Calculated properties

CsRbTl2Cl4 (P2/m) was studied in r2SCAN+rVV10, where its quadrupole coupling size (Rb) equals 4.25 MHz and its highest NQR line (Rb) equals 2.26 MHz.

stannite-type SnCoCu2Se4 was studied in r²SCAN, where its quadrupole coupling size (Co) equals 12.0 MHz, its highest NQR line (Co) equals 2.58 MHz, its field gradient Vzz (Sn) equals 1.49 ×10²¹ V/m², its field gradient's asymmetry (Sn) equals 0.06, its field gradient Vzz (Se) equals 25.4 ×10²¹ V/m² and its field gradient's asymmetry (Se) equals 0.18.